- film of hexagonal Sc$_2$O$_2$S (0001) on tetragonal Cu$_2$ZnSiTe$_4$ (001): r²SCAN+rVV10 with HSE06 band edges valence band discontinuity ΔE$_v$ (positive if higher in Sc$_2$O$_2$S) -2.02 eV, conduction band discontinuity ΔE$_c$ (positive if higher in Sc$_2$O$_2$S) 0.35 eV
- film of cubic Cu$_3$NbSe$_4$ (100) on rhombohedral NaInSe$_2$ (10$\bar{1}$4): r²SCAN+rVV10 with HSE06 band edges valence band discontinuity ΔE$_v$ (positive if higher in Cu$_3$NbSe$_4$) 0.04 eV, conduction band discontinuity ΔE$_c$ (positive if higher in Cu$_3$NbSe$_4$) 0.41 eV
- film of PbFCl-type LaSF (001) on cubic KZnF$_3$ (100): r²SCAN+rVV10 with HSE06 band edges valence band discontinuity ΔE$_v$ (positive if higher in LaSF) 1.87 eV, conduction band discontinuity ΔE$_c$ (positive if higher in LaSF) -2.15 eV
- P42/mnm MgF2(100) on C2/m Al2O3(100): r²SCAN+rVV10 with HSE06 band edges valence band discontinuity ΔE$_v$ (positive if higher in MgF$_2$) -2.79 eV, conduction band discontinuity ΔE$_c$ (positive if higher in MgF$_2$) 0.20 eV
- film of orthorhombic GeS (001) on trigonal ThCu$_2$P$_2$ (0001): r²SCAN+rVV10 with HSE06 band edges valence band discontinuity ΔE$_v$ (positive if higher in GeS) -0.80 eV, conduction band discontinuity ΔE$_c$ (positive if higher in GeS) 0.54 eV
- R-3 SbI3(01-12) on R3m MoS2(0001): r²SCAN+rVV10 with HSE06 band edges valence band discontinuity ΔE$_v$ (positive if higher in SbI$_3$) -0.48 eV, conduction band discontinuity ΔE$_c$ (positive if higher in SbI$_3$) 0.30 eV
- film of monoclinic HfS$_3$ (001) on TiO$_2$ (110) (P4$_2$/mnm): r²SCAN+rVV10 with HSE06 band edges valence band discontinuity ΔE$_v$ (positive if higher in HfS$_3$) 1.49 eV, conduction band discontinuity ΔE$_c$ (positive if higher in HfS$_3$) 0.05 eV
- film of orthorhombic GeS (001) on cubic Cs$_2$GeF$_6$ (110): r²SCAN+rVV10 with HSE06 band edges valence band discontinuity ΔE$_v$ (positive if higher in GeS) 5.27 eV, conduction band discontinuity ΔE$_c$ (positive if higher in GeS) -1.84 eV
- P63/mmc LiO(11-20) on R3c LiTaO3(11-20): r²SCAN+rVV10 with HSE06 band edges valence band discontinuity ΔE$_v$ (positive if higher in LiO) 0.79 eV, conduction band discontinuity ΔE$_c$ (positive if higher in LiO) -0.10 eV
- film of tetragonal CdSnP$_2$ (100) on hexagonal InN (11$\bar{2}$0): r²SCAN+rVV10 with HSE06 band edges valence band discontinuity ΔE$_v$ (positive if higher in CdSnP$_2$) 0.65 eV, conduction band discontinuity ΔE$_c$ (positive if higher in CdSnP$_2$) 1.16 eV
- film of tetragonal AlInAs$_2$ (001) [zincblende (100)] on P-AuBr (001): r²SCAN+rVV10 with HSE06 band edges valence band discontinuity ΔE$_v$ (positive if higher in AlInAs$_2$) 1.39 eV, conduction band discontinuity ΔE$_c$ (positive if higher in AlInAs$_2$) 0.28 eV
- film of rhombohedral RbLaO$_2$ (10$\bar{1}$4) on tetragonal AlInAs$_2$ (112) [zincblende (110)]: r²SCAN+rVV10 with HSE06 band edges valence band discontinuity ΔE$_v$ (positive if higher in RbLaO$_2$) -1.30 eV, conduction band discontinuity ΔE$_c$ (positive if higher in RbLaO$_2$) 2.04 eV
- Fdd2 Ag2O3(010) on F-43m BN(110): r²SCAN+rVV10 with HSE06 band edges valence band discontinuity ΔE$_v$ (positive if higher in Ag$_2$O$_3$) 0.07 eV, conduction band discontinuity ΔE$_c$ (positive if higher in Ag$_2$O$_3$) -4.02 eV
- film of cubic La$_2$Hf$_2$O$_7$ (110) on cubic GaN (110): r²SCAN+rVV10 with HSE06 band edges valence band discontinuity ΔE$_v$ (positive if higher in La$_2$Hf$_2$O$_7$) -1.18 eV, conduction band discontinuity ΔE$_c$ (positive if higher in La$_2$Hf$_2$O$_7$) 1.72 eV
- film of cubic RbAu (110) on orthorhombic BaMgF$_4$ (010): r²SCAN+rVV10 with HSE06 band edges valence band discontinuity ΔE$_v$ (positive if higher in RbAu) 6.51 eV, conduction band discontinuity ΔE$_c$ (positive if higher in RbAu) -2.77 eV
- I-42m Cu2CdGeTe4(103) on Pmn21 Cu2MgSiS4(010): r²SCAN+rVV10 with HSE06 band edges valence band discontinuity ΔE$_v$ (positive if higher in Cu$_2$CdGeTe$_4$) 1.21 eV, conduction band discontinuity ΔE$_c$ (positive if higher in Cu$_2$CdGeTe$_4$) -1.38 eV